Crystal & Case & Theory & Remark & Core-level C 1s binding energy (from the vacuum level of the adsorbate-free surface, calibrated to one measured line) [eV] \\
\hline
α-cristobalite SiO2(101) with 4.9 single silanols per nm² & C atom (in a molecule with no bond to the surface; bonded to 3 H and C; one of 8 alike) of intact adsorbed Hf(NEt2)4, coverage 0.61 per nm² & PBEsol ΔSCF on r²SCAN+rVV10 geometries & its lab check passed, but had no case like this; at best metastable, as a reacted form is lower & 290.21 \\